monoclinic Sc$_{2}$O$_{3}$ (C2/m), -2.4% uniaxial strain along [001] by rigid-ion Morse (force field) -> energy relative to the unstrained cell 5.685 meV/atom, uniaxial stress, positive in tension -6.201 GPa
orthorhombic YReRu$_{2}$Si$_{2}$ (Cmmm), -2% uniaxial strain along [100] by DFT (PBE) -> longest distance from Re to its first shell of neighbours 2.713 Å, mean transverse strain 0.499 %
Mn2Fe2PtNi5 (P4mm), -0.5% uniaxial strain along [001] by r2SCAN+rVV10 -> magnetic moment 1.75 μB per atom
monoclinic MgCdZn$_{2}$O$_{4}$ (Cm), -2% biaxial strain in the (001) plane by DFT (PBE) -> volume 13.1 Å³ per atom
hexagonal Zr$_{4}$CdSnC$_{2}$ (P$\bar{6}$m2) by DFT-LDA -> lattice constant a 3.307 Å, lattice constant c 14.68 Å, density 7.405 g/cm³, mean distance to the nearest neighbour 2.478 Å
monoclinic ZrTi$_{3}$O$_{8}$ (Pm) by SevenNet-0 (machine-learned potential) -> formation energy -3.11 eV per atom
trigonal GaAl$_{2}$BN$_{4}$ (P3m1) by PET-OMAD-S (machine-learned potential) -> shear modulus (Hill average) 92.75 GPa, Young's modulus (Hill average) 243.0 GPa, elastic constant C11 321.7 GPa, elastic constant C12 190.9 GPa, elastic constant C13 100.7 GPa, elastic constant C33 499.6 GPa
rhombohedral Cd$_{2}$SeTe (R$\bar{3}$m), on the lattice of Sn2SeTe by r2SCAN meta-GGA -> density of states within about 0.2 eV of the Fermi level 0.246 states/eV per atom, mean Fermi velocity 3.682 10⁵ m/s
hexagonal Sr$_{3}$SeTe$_{2}$ (P$\bar{6}$m2) by DFT (PBEsol) -> lowest optical phonon at the zone centre (negative if imaginary) 52.45 cm⁻¹
tetragonal BeGeP$_{2}$ (I$\bar{4}$2d), -1.5% uniaxial strain along [001] by HSE06@PBE -> theoretical band gap 1.44 eV
tetragonal InGa$_{4}$As$_{5}$ (I$\bar{4}$m2), -3% biaxial strain in the (110) plane by DFT (PBEsol) -> volume 23.0 Å³ per atom
MoReS$_{4}$, nanosheet, -0.5% uniaxial strain in its plane, at right angles to a shortest lattice vector by DFT (PBE) -> density of states within about 0.2 eV of the Fermi level 0.558 states/eV per atom, energy relative to the unstrained cell 0.209 meV/atom, uniaxial stress, positive in tension -0.428 N/m